Calculated properties

When an adlayer of acac on Al-terminated RuAl(100) (1.07 nm² cell, acac: acetylacetonate) is calculated with RPBE//rev-vdW-DF2 (remark: not checked against measurements; a forced packing, past saturation), the average formation energy per adsorbate at a coverage of 5.6 nm⁻², relative to gas-phase CH4, H2O and H2 is 6.71 eV.
When the second intermediate in the cleavage of the Si–O bond of the SiO2 cluster model Si(OH)2F-OSiH3 by H2PO4⁻ in aqueous solution (3 further explicit waters, etchant at 1 mol/L, associative path; at this point: adduct) is calculated with ωB97M-V/SMD//B3LYP-D4, the Si-O Wiberg bond order (bond to the leaving group) is 0.34, the charge of the central Si in Knizia's intrinsic atomic orbital scheme is 1.93 e and the IAO charge on the leaving O is -0.86 e.
When an O atom (neighbours Ga at 1.86 Å (which has 4 O), In at 2.12 Å (5 O), In at 2.37 Å (6 O); 2.2 Å from the defect) at an O vacancy (charge +2; the missing O was bonded to 2 In and 1 Ga; nearest metals Ga at 1.9 Å, In at 2.2 Å, In at 2.2 Å, In at 3.4 Å and In at 3.8 Å) in amorphous In-Ga-Zn-O (In:Ga:Zn = 3:1:1) is calculated with HSE06 on r2SCAN geometries (remark: such values missed their lab check; a learned potential made the glass; includes a lasting rearrangement of the glass), the ¹⁷O quadrupole coupling constant (C_Q) is 5.11 MHz and the electric-field-gradient (EFG) asymmetry η is 0.55.
We ran GGA-PBEsol on copper cluster (n = 6) on a bare InP(110) substrate (lowest-energy structure found, unreacted with the surface) (remark: the same calculation in r2SCAN+rVV10 missed its lab check; an atom lies within the surface; may include a change of the surface itself; includes the cost of raising sunken adatoms to the surface; rests on an intact structure that is metastable against reacting with the surface) and found that its E_b/n relative to isolated adatoms (positive = attractive) is 0.47 eV and its single-atom removal energy, referenced to an isolated adatom on the surface is 0.52 eV.
When the product complex of the vapor-phase ligand redistribution TiF4 + AlCl3 → TiClF3 + AlCl2F (S = 0) is calculated with ωB97M-V//ωB97X-D3(BJ) (remark: not checked against measurements), the relative enthalpy at 298 K (vs. separated reactants) is -104.6 kJ mol⁻¹.
When the gas-phase ion-pair formation e⁻ + RhCp(thf) → RhCp⁻ + THF⁺ + e⁻ (thf: tetrahydrofuran) is calculated with B2GP-PLYP-D3(BJ)//ωB97X-D3(BJ) (remark: not checked against measurements), the 0 K thermochemical limit for the reaction is 9.55 eV.
We ran r²SCAN on the 13 O atoms (those within 4 Å of the defect) at an O vacancy (charge +2; the missing O was bonded to 1 In, 1 Ga and 2 Zn; nearest metals Zn at 1.9 Å, Ga at 2.0 Å, In at 2.0 Å, Zn at 2.7 Å and Zn at 3.7 Å) in amorphous In-Ga-Zn-O (In:Ga:Zn = 2:1:1) (remark: not checked against measurements; a learned potential made the glass; includes a lasting rearrangement of the glass; without the cell's charged background, about 0.2 eV higher per unit of positive charge) and found that its average defect-induced change in the initial-state O 1s binding energy of the same atoms is 0.33 eV.
We ran RPBE on r2SCAN+rVV10 geometries on one Li atom on free-standing pristine monolayer 1H-WSe2 (remark: the same calculation in r2SCAN+rVV10 missed its lab check) and found that its binding energy at the most stable site, relative to the free atom (positive = bound) is 0.68 eV and its transition-state energy for penetration relative to the free atom is 2.22 eV.